DFT results

Q: What does B2GP-PLYP-D3(BJ)//ωB97X-D3(BJ) give for gaseous PCl2(NHtBu) (name: (tert-butylamino)dichlorophosphine) (remark: not checked against measurements; the ion is at best metastable)?
A: The adiabatic ionization energy is 8.49 eV.

Q: What does PBE0-D3(BJ)//ωB97X-D3(BJ) give for gaseous AlH2(NHMe) (name: dihydrido(methylamido)aluminium) (remark: not checked against measurements)?
A: The adiabatic ionization energy is 8.54 eV.

Task: estimate the ωB97M-V//ωB97X-D3(BJ) result for gaseous In(OiPr)2 (name: diisopropoxoindium) (remark: not checked against measurements; the ion is at best metastable).
Answer: adiabatic ionization energy 6.88 eV